* SnS1.741Te0.259 (P-3m1), random alloy: r2SCAN+rVV10 E_f -0.45 eV per atom
* Sc2SbS (No. 62): r²SCAN E_f -1.63 eV per atom
* La1.5Gd0.5O3 (P-3m1), random alloy: r²SCAN E_f -3.67 eV per atom
* pyrochlore Lu2Ti2O7 (Fd-3m): r²SCAN E_f -3.60 eV per atom